{"compound": "Sn3SSeTe", "space_group": "C2", "method": "optB88-vdW", "calculated bandgap [eV]": 0.00}
{"compound": "hexagonal ScVO3", "space_group": "P63/mmc", "method": "r2SCAN", "density ρ [g/cm3]": 4.087, "average nearest-neighbor distance ⟨dNN⟩ [angstrom]": 2.045, "a-axis lattice constant [angstrom]": 3.361, "length of lattice vector c [angstrom]": 11.95, "mean bond length between the Sc site and its 5 nearest neighbours [angstrom]": 2.007}
{"compound": "orthorhombic Cd4CuMnSc2", "space_group": "Amm2", "method": "r2SCAN", "density of electronic states g(E) within roughly 0.2 eV on either side of the Fermi level [states/eV per atom]": 0.543, "DOS spin polarization near EF [%]": -11.97, "largest single-site spin moment (m_max) [μB]": 3.797}
{"compound": "rhombohedral Ir2Ti3Ta3", "space_group": "R32", "system": "in the Zr3Ti3Ir2 lattice", "method": "r2SCAN", "average nearest-neighbor distance ⟨dNN⟩ [angstrom]": 2.670, "mean bond length between the Ta site and its 14 nearest neighbours [angstrom]": 3.035}